Simulation summary

Compound	Symmetry	Method	Result
YMg9Pd2	I4_1/amd, tetragonal	r2SCAN meta-GGA	unscreened intraband plasma energy 3.61 eV; unscreened plasma energy (minimum over polarisation directions) 3.46 eV; lowest volume plasmon energy E_p 11.01 eV; −ε_1/ε_2 at 633 nm 1.1; opaque-surface solar absorptance α_sol 27 %; visible light transmission (VLT) through a 10 nm film 32 %
FePTe	P2_1/c, monoclinic	r2SCAN meta-GGA	C44 107 GPa; C55 97.5 GPa; C66 125 GPa; C15 1.2 GPa; C25 -12.3 GPa; C35 -29.3 GPa